- Y3GeTaCl5 (Pm): PET-OMat, harmonic, on a structure that the potential relaxed and DFT didn't lowest optical phonon at Γ (negative if imaginary) by a learned potential -2 cm⁻¹, highest phonon at Γ without the LO shift by a learned potential 286 cm⁻¹, lowest phonon among the waves that double the cell (negative if imaginary) by a learned potential -2 cm⁻¹, top of the phonon spectrum by a learned potential 301 cm⁻¹
- (112)-oriented VFe surface (I4/mcm): GGA-PBEsol (remark: perhaps lowered by a distortion) surface energy 2.6 J/m2
- NaCaSb (F-43m): r2SCANh calculated band gap 2.4 eV
- HfS2 (R-3m): r2SCAN+rVV10 density 5.87 g/cm³, cohesive energy 6.08 eV/atom; vs expt.: HfS2 (P-3m1): density 6.03 g/cm³